DFT-r2SCAN predicts that Y4CuGa3 (space group P4/mmm) has a volume of 22.3 Å³ per atom.
DFT-r2SCAN predicts that MnZn6Ga (space group Amm2) has a resistivity times mean free path along worst axis of 17.7 ×10⁻¹⁶ Ω m².
r2SCAN+rVV10 gives NaGeAs₃ (space group P2₁/m, monoclinic) a mean Bader charge (Na) of 0.83 e, a mean Bader charge (Ge) of 0.16 e and a mean Bader charge (As) of -0.33 e.
r2SCAN+U+rVV10 gives Fe₂VBr₈ (space group C2/m, monoclinic) an energy of formation of -0.78 eV per atom.
DFT-r2SCAN predicts that Ba₂PtInO₆ (space group R3̄m, rhombohedral) has a log moment slope with log volume of 0.08 and a hydrostatic bulk modulus of 116 GPa.
DFT-r2SCAN predicts that Ba₄Zn (space group I4/mmm, tetragonal) has a mean Bader basin volume (Ba) of 54.2 Å³ and a mean Bader basin volume (Zn) of 45.8 Å³.
DFT-r2SCAN gives MgRh₄Zn₂Sn (space group R3̄m, rhombohedral) a reflectance (450 nm) of 53 %, a reflectance (550 nm) of 53 %, a reflectance (633 nm) of 52 % and a reflectance (650 nm) of 52 %.
r2SCAN+rVV10 predicts that C₁₀H₁₈Cu₂N₄O₁₀ (space group P1̄, triclinic) has an elastic constant (C11) of 49.6 GPa, an elastic constant (C12) of 15.6 GPa, an elastic constant (C13) of 27.1 GPa, an elastic constant (C22) of 43.1 GPa, an elastic constant (C23) of 18.0 GPa and an elastic constant (C33) of 39.4 GPa.
DFT-r2SCAN predicts that TaWGe (space group P-62m) has a shear modulus of 113 GPa, a Young's modulus of 294 GPa, a Poisson ratio of 0.30, a density of 15.2 g/cm³, a hydrostatic bulk modulus of 243 GPa and a universal anisotropy index of 0.17.
DFT-r2SCAN gives CaAuGe2 (space group Cmcm) a resistivity times mean free path along worst axis of 82.7 ×10⁻¹⁶ Ω m².
DFT-r2SCAN gives Ba₂PdAu₇ (space group P4̄m2, tetragonal) a reflectance (450 nm) of 41 %, a reflectance (550 nm) of 46 %, a reflectance (633 nm) of 49 % and a reflectance (650 nm) of 50 %.
DFT-r2SCAN predicts that Rh₄Ir (space group I4/m, tetragonal) has an absorption of a small sphere in water (400 to 700 nm) of 6.3 μm²/μm³ and an absorption of a small sphere in water (700 to 1350 nm) of 1.5 μm²/μm³.
DFT-r2SCAN gives ordered Fe₅Ga₀.₅Al₂.₅ (space group I422, tetragonal) a field gradient Vzz (Ga) of -3.91 ×10²¹ V/m², a field gradient's asymmetry (Ga) of 0.00, a quadrupole coupling size (Ga) of 16.2 MHz and a highest NQR line (Ga) of 8.08 MHz.
DFT-r2SCAN gives Hf₃Fe₂Ru (space group P4/mmm, tetragonal) a states at Fermi level with spin-orbit coupling of 0.24 per eV per atom and a cohesive energy with spin-orbit coupling of 5.95 eV/atom.
DFT-r2SCAN predicts that Y2Ru (space group I4/mcm) has a mean Bader charge (Y) of 1.19 e and a mean Bader charge (Ru) of -2.38 e.
r2SCAN+rVV10 predicts that C₈H₂Cu₂N₁₂O (space group C2/c, monoclinic) has a field gradient Vzz (O) of -13.1 ×10²¹ V/m², a field gradient's asymmetry (O) of 0.84, a quadrupole coupling size (O) of 8.09 MHz, a highest NQR line (O) of 2.20 MHz, a field gradient Vzz (H) of 3.83 ×10²¹ V/m² and a field gradient's asymmetry (H) of 0.10.